compound & space group & method & net magnetic moment μ [μB/atom] \\
\hline
CdO$_{14}$P$_{4}$V$_{2}$ & P-1 & r²SCAN+U & 0.19 \\
LiCo5S8 & F-43m & r2SCAN meta-GGA & 0.14 \\
Gd2OS2 & P21/c & r2SCAN meta-GGA & 0.00 \\
Cl$_{15}$NiZr$_{6}$ & Im-3m & r2SCAN meta-GGA & 0.05 \\
O'3-sodium nickel oxide & - & r²SCAN+U & 0.00 \\
F$_{6}$MgMo & R-3 & r²SCAN+U & 0.25 \\
F$_{6}$SnVZn & P-31c & r²SCAN+U & 0.33 \\
MoO$_{6}$V$_{3}$ & R3 & r²SCAN+U & 0.00 \\